Relaxed structures from a DFT study of the reaction N2H4 → NH2* + NH2* (dissociative adsorption) on bare Ni(111)

They can include metastable forms and reference structures, such as a clean host or a free molecule. Learned potentials proposed many of the starting structures, and made any amorphous part.

A slab (H4N2Ni64, net moment 50.3 μB), relaxed in r2SCAN+rVV10 with the first 32 atoms held:
70
Lattice="9.8011 0 0 -4.9006 8.488 0 0 0 22.5" pbc="T T F"
Ni 0 1.415 6
Ni 2.45 1.415 6
Ni 4.901 1.415 6
Ni 7.351 1.415 6
Ni -1.225 3.537 6
Ni 1.225 3.537 6
Ni 3.675 3.537 6
Ni 6.126 3.537 6
Ni -2.45 5.659 6
Ni 0 5.659 6
Ni 2.45 5.659 6
Ni 4.901 5.659 6
Ni -3.675 7.781 6
Ni -1.225 7.781 6
Ni 1.225 7.781 6
Ni 3.675 7.781 6
Ni 1.225 0.707 8.001
Ni 3.675 0.707 8.001
Ni 6.126 0.707 8.001
Ni 8.576 0.707 8.001
Ni 0 2.829 8.001
Ni 2.45 2.829 8.001
Ni 4.901 2.829 8.001
Ni 7.351 2.829 8.001
Ni -1.225 4.951 8.001
Ni 1.225 4.951 8.001
Ni 3.675 4.951 8.001
Ni 6.126 4.951 8.001
Ni -2.45 7.073 8.001
Ni 0 7.073 8.001
Ni 2.45 7.073 8.001
Ni 4.901 7.073 8.001
Ni 2.455 0.012 10.019
Ni -1.216 2.12 9.988
Ni 1.244 2.112 10.016
Ni 3.669 2.111 10.017
Ni 6.131 2.12 9.986
Ni -2.444 4.24 9.992
Ni 0.007 4.237 9.988
Ni 2.457 4.237 9.989
Ni 4.907 4.238 9.988
Ni -3.667 6.364 9.988
Ni -1.222 6.364 9.988
Ni 1.231 6.362 9.993
Ni 3.682 6.362 9.993
Ni -4.892 8.486 9.987
Ni 0.003 8.486 9.99
Ni 2.457 8.485 9.992
Ni -0.011 1.407 11.959
Ni 4.931 1.409 11.956
Ni 7.359 1.41 11.977
Ni -1.218 3.532 11.975
Ni 1.226 3.548 11.963
Ni 6.134 3.533 11.975
Ni 3.692 3.55 11.96
Ni -2.444 5.653 11.974
Ni 0.008 5.652 11.978
Ni 2.458 5.656 11.978
Ni 4.908 5.653 11.979
Ni -3.684 7.757 11.957
Ni -1.206 7.759 11.961
Ni 1.235 7.774 11.977
Ni 3.68 7.774 11.978
Ni 2.459 1.411 12.146
N 2.472 1.413 14.149
H 3.958 0.137 14.499
H 1.525 1.539 14.498
H 2.99 2.22 14.492
H -2.399 7.945 14.499
N 3.013 0.261 14.87

A slab (H4N2Ni64, net moment 50.3 μB), relaxed in r2SCAN+rVV10 with the first 32 atoms held:
70
Lattice="9.8011 0 0 -4.9006 8.488 0 0 0 22.5" pbc="T T F"
Ni 0 1.415 6
Ni 2.45 1.415 6
Ni 4.901 1.415 6
Ni 7.351 1.415 6
Ni -1.225 3.537 6
Ni 1.225 3.537 6
Ni 3.675 3.537 6
Ni 6.126 3.537 6
Ni -2.45 5.659 6
Ni 0 5.659 6
Ni 2.45 5.659 6
Ni 4.901 5.659 6
Ni -3.675 7.781 6
Ni -1.225 7.781 6
Ni 1.225 7.781 6
Ni 3.675 7.781 6
Ni 1.225 0.707 8.001
Ni 3.675 0.707 8.001
Ni 6.126 0.707 8.001
Ni 8.576 0.707 8.001
Ni 0 2.829 8.001
Ni 2.45 2.829 8.001
Ni 4.901 2.829 8.001
Ni 7.351 2.829 8.001
Ni -1.225 4.951 8.001
Ni 1.225 4.951 8.001
Ni 3.675 4.951 8.001
Ni 6.126 4.951 8.001
Ni -2.45 7.073 8.001
Ni 0 7.073 8.001
Ni 2.45 7.073 8.001
Ni 4.901 7.073 8.001
Ni 2.457 0.01 10.021
Ni -1.219 2.121 9.983
Ni 1.244 2.11 10.016
Ni 3.669 2.112 10.018
Ni 6.129 2.12 9.986
Ni -2.445 4.24 9.992
Ni 0.006 4.238 9.986
Ni 2.457 4.237 9.989
Ni 4.907 4.238 9.986
Ni -3.667 6.364 9.992
Ni -1.221 6.364 9.989
Ni 1.232 6.363 9.993
Ni 3.682 6.363 9.993
Ni -4.892 8.486 9.992
Ni 0.004 8.486 9.989
Ni 2.456 8.485 9.991
Ni -0.017 1.413 11.952
Ni 4.928 1.409 11.958
Ni 7.358 1.411 11.976
Ni -1.219 3.533 11.974
Ni 6.133 3.532 11.975
Ni 1.223 3.551 11.957
Ni 3.691 3.551 11.96
Ni -2.442 5.652 11.975
Ni 0.009 5.653 11.977
Ni 2.458 5.657 11.978
Ni 4.906 5.653 11.977
Ni -3.678 7.759 11.972
Ni -1.203 7.76 11.963
Ni 1.236 7.775 11.978
Ni 3.679 7.775 11.977
Ni 2.457 1.411 12.141
N 2.477 1.459 14.163
H 0.697 0.58 14.288
H 2.337 2.439 14.412
H 3.415 1.198 14.454
N 1.555 0.581 14.839
H 1.335 0.964 15.755

A slab (H4N2Ni64, net moment 50.1 μB), relaxed in r2SCAN+rVV10 with the first 32 atoms held:
70
Lattice="9.8011 0 0 -4.9006 8.488 0 0 0 22.5" pbc="T T F"
Ni 0 1.415 6
Ni 2.45 1.415 6
Ni 4.901 1.415 6
Ni 7.351 1.415 6
Ni -1.225 3.537 6
Ni 1.225 3.537 6
Ni 3.675 3.537 6
Ni 6.126 3.537 6
Ni -2.45 5.659 6
Ni 0 5.659 6
Ni 2.45 5.659 6
Ni 4.901 5.659 6
Ni -3.675 7.781 6
Ni -1.225 7.781 6
Ni 1.225 7.781 6
Ni 3.675 7.781 6
Ni 1.225 0.707 8.001
Ni 3.675 0.707 8.001
Ni 6.126 0.707 8.001
Ni 8.576 0.707 8.001
Ni 0 2.829 8.001
Ni 2.45 2.829 8.001
Ni 4.901 2.829 8.001
Ni 7.351 2.829 8.001
Ni -1.225 4.951 8.001
Ni 1.225 4.951 8.001
Ni 3.675 4.951 8.001
Ni 6.126 4.951 8.001
Ni -2.45 7.073 8.001
Ni 0 7.073 8.001
Ni 2.45 7.073 8.001
Ni 4.901 7.073 8.001
Ni 0.011 0.006 9.979
Ni 2.466 0.004 10.007
Ni -1.211 2.123 9.978
Ni 3.663 2.114 9.994
Ni 6.119 2.114 9.992
Ni -2.439 4.249 9.979
Ni 0.015 4.248 10.007
Ni 2.441 4.23 9.995
Ni 4.898 4.238 9.986
Ni -3.661 6.367 9.978
Ni 1.212 6.359 9.994
Ni 3.669 6.358 9.992
Ni -0.01 8.474 9.995
Ni 2.447 8.482 9.986
Ni 1.247 2.13 10.051
Ni -1.203 6.374 10.051
Ni 4.952 1.439 11.932
Ni -1.274 3.502 11.933
Ni 2.502 5.684 11.931
Ni -3.724 7.746 11.933
Ni -0.014 1.4 11.96
Ni 7.358 1.405 11.975
Ni 3.701 3.546 11.963
Ni 6.126 3.539 11.976
Ni -2.465 5.644 11.96
Ni 4.908 5.649 11.976
Ni 1.251 7.79 11.964
Ni 3.676 7.783 11.976
Ni 2.445 1.412 12.094
Ni 1.224 3.522 12.095
Ni -0.005 5.657 12.094
Ni -1.226 7.766 12.095
N 3.151 0.398 13.572
N 0.699 4.642 13.572
H 2.457 0 14.199
H 3.874 0.813 14.154
H 0.005 4.245 14.199
H 1.422 5.056 14.155

A slab (H4N2Ni64, net moment 49.9 μB), relaxed in r2SCAN+rVV10 with the first 32 atoms held:
70
Lattice="9.8011 0 0 -4.9006 8.488 0 0 0 22.5" pbc="T T F"
Ni 0 1.415 6
Ni 2.45 1.415 6
Ni 4.901 1.415 6
Ni 7.351 1.415 6
Ni -1.225 3.537 6
Ni 1.225 3.537 6
Ni 3.675 3.537 6
Ni 6.126 3.537 6
Ni -2.45 5.659 6
Ni 0 5.659 6
Ni 2.45 5.659 6
Ni 4.901 5.659 6
Ni -3.675 7.781 6
Ni -1.225 7.781 6
Ni 1.225 7.781 6
Ni 3.675 7.781 6
Ni 1.225 0.707 8.001
Ni 3.675 0.707 8.001
Ni 6.126 0.707 8.001
Ni 8.576 0.707 8.001
Ni 0 2.829 8.001
Ni 2.45 2.829 8.001
Ni 4.901 2.829 8.001
Ni 7.351 2.829 8.001
Ni -1.225 4.951 8.001
Ni 1.225 4.951 8.001
Ni 3.675 4.951 8.001
Ni 6.126 4.951 8.001
Ni -2.45 7.073 8.001
Ni 0 7.073 8.001
Ni 2.45 7.073 8.001
Ni 4.901 7.073 8.001
Ni 0.012 0.005 9.985
Ni 2.457 0.011 9.994
Ni 4.9 0.008 9.995
Ni -1.216 2.117 9.981
Ni 3.675 2.112 10.004
Ni 6.111 2.106 10.023
Ni -2.443 4.238 9.978
Ni 0.015 4.242 10.002
Ni 2.44 4.228 9.989
Ni 4.902 4.238 9.982
Ni -3.663 6.37 9.982
Ni -1.202 6.368 10.022
Ni 1.214 6.361 9.993
Ni 3.672 6.361 9.99
Ni 2.448 8.483 9.989
Ni 1.245 2.127 10.05
Ni -1.277 3.5 11.932
Ni 3.698 3.592 11.932
Ni 2.502 5.694 11.928
Ni -1.22 7.718 11.938
Ni -0.004 1.397 11.967
Ni 7.352 1.401 11.976
Ni 6.127 3.545 11.969
Ni -2.464 5.646 11.968
Ni 4.918 5.667 11.975
Ni -3.685 7.764 11.965
Ni 1.25 7.784 11.963
Ni 3.686 7.786 11.976
Ni 2.452 1.42 12.085
Ni 4.907 1.421 12.087
Ni 1.216 3.533 12.087
Ni -0.004 5.646 12.089
N 3.679 1.282 13.566
N 0.684 4.635 13.577
H 3.681 0.444 14.143
H 3.675 2.076 14.201
H -0.009 4.234 14.204
H 1.4 5.062 14.158

A slab (H4N2Ni64, net moment 50.1 μB), relaxed in r2SCAN+rVV10 with the first 32 atoms held:
70
Lattice="9.8011 0 0 -4.9006 8.488 0 0 0 22.5" pbc="T T F"
Ni 0 1.415 6
Ni 2.45 1.415 6
Ni 4.901 1.415 6
Ni 7.351 1.415 6
Ni -1.225 3.537 6
Ni 1.225 3.537 6
Ni 3.675 3.537 6
Ni 6.126 3.537 6
Ni -2.45 5.659 6
Ni 0 5.659 6
Ni 2.45 5.659 6
Ni 4.901 5.659 6
Ni -3.675 7.781 6
Ni -1.225 7.781 6
Ni 1.225 7.781 6
Ni 3.675 7.781 6
Ni 1.225 0.707 8.001
Ni 3.675 0.707 8.001
Ni 6.126 0.707 8.001
Ni 8.576 0.707 8.001
Ni 0 2.829 8.001
Ni 2.45 2.829 8.001
Ni 4.901 2.829 8.001
Ni 7.351 2.829 8.001
Ni -1.225 4.951 8.001
Ni 1.225 4.951 8.001
Ni 3.675 4.951 8.001
Ni 6.126 4.951 8.001
Ni -2.45 7.073 8.001
Ni 0 7.073 8.001
Ni 2.45 7.073 8.001
Ni 4.901 7.073 8.001
Ni 0.006 0.025 10.017
Ni 2.458 0 9.997
Ni 7.353 0 9.986
Ni -1.204 2.115 9.988
Ni 1.238 2.118 10.041
Ni 3.666 2.118 9.987
Ni 6.127 2.117 9.984
Ni -2.434 4.241 9.985
Ni 0.015 4.24 9.989
Ni 2.435 4.228 10.023
Ni 4.896 4.242 9.982
Ni -3.675 6.371 9.978
Ni -1.218 6.379 10.02
Ni 1.226 6.362 9.991
Ni 3.675 6.365 9.99
Ni -0.01 8.479 9.998
Ni 4.962 1.442 11.926
Ni -1.272 3.566 11.924
Ni -3.723 7.735 11.931
Ni 2.511 1.373 12.045
Ni 7.345 1.407 11.965
Ni 6.124 3.544 11.971
Ni 3.695 3.553 11.964
Ni -2.464 5.649 11.967
Ni 4.895 5.648 11.973
Ni 0.003 5.676 11.97
Ni 2.452 5.659 11.978
Ni 1.248 7.772 11.97
Ni 3.665 7.776 11.978
Ni -0.003 1.407 12.086
Ni 1.234 3.535 12.086
Ni -1.224 7.759 12.088
N 3.129 0.368 13.582
N 0.481 2.549 13.561
H -0.247 2.971 14.133
H 3.864 0.742 14.176
H 1.182 2.17 14.192
H -2.462 8.425 14.192

A slab (H4N2Ni64, net moment 50.1 μB), relaxed in r2SCAN+rVV10 with the first 32 atoms held:
70
Lattice="9.8011 0 0 -4.9006 8.488 0 0 0 22.5" pbc="T T F"
Ni 0 1.415 6
Ni 2.45 1.415 6
Ni 4.901 1.415 6
Ni 7.351 1.415 6
Ni -1.225 3.537 6
Ni 1.225 3.537 6
Ni 3.675 3.537 6
Ni 6.126 3.537 6
Ni -2.45 5.659 6
Ni 0 5.659 6
Ni 2.45 5.659 6
Ni 4.901 5.659 6
Ni -3.675 7.781 6
Ni -1.225 7.781 6
Ni 1.225 7.781 6
Ni 3.675 7.781 6
Ni 1.225 0.707 8.001
Ni 3.675 0.707 8.001
Ni 6.126 0.707 8.001
Ni 8.576 0.707 8.001
Ni 0 2.829 8.001
Ni 2.45 2.829 8.001
Ni 4.901 2.829 8.001
Ni 7.351 2.829 8.001
Ni -1.225 4.951 8.001
Ni 1.225 4.951 8.001
Ni 3.675 4.951 8.001
Ni 6.126 4.951 8.001
Ni -2.45 7.073 8.001
Ni 0 7.073 8.001
Ni 2.45 7.073 8.001
Ni 4.901 7.073 8.001
Ni 0.006 0.021 10.024
Ni 2.449 0.01 9.988
Ni 4.904 0.012 9.998
Ni 7.355 0.001 9.991
Ni -1.214 2.11 9.99
Ni 1.235 2.113 10.042
Ni 3.68 2.115 9.997
Ni 6.118 2.109 10.02
Ni -2.44 4.231 9.985
Ni 0.016 4.229 9.989
Ni 2.432 4.226 10.018
Ni 4.896 4.241 9.979
Ni -3.676 6.371 9.983
Ni -1.221 6.366 9.984
Ni 1.226 6.364 9.987
Ni 3.676 6.367 9.991
Ni -1.274 3.563 11.925
Ni 3.692 3.6 11.932
Ni -1.218 7.713 11.926
Ni 2.517 1.382 12.045
Ni 7.337 1.402 11.971
Ni 6.128 3.553 11.967
Ni -2.458 5.656 11.972
Ni 0.004 5.667 11.966
Ni 2.45 5.67 11.978
Ni 4.907 5.669 11.974
Ni -3.68 7.755 11.965
Ni 1.244 7.764 11.971
Ni 3.676 7.779 11.979
Ni 0.007 1.408 12.087
Ni 4.92 1.424 12.089
Ni 1.23 3.542 12.087
N 3.697 1.354 13.583
N 0.488 2.551 13.563
H -0.241 2.967 14.137
H 3.741 0.531 14.178
H 1.168 2.132 14.191
H 3.724 2.169 14.191
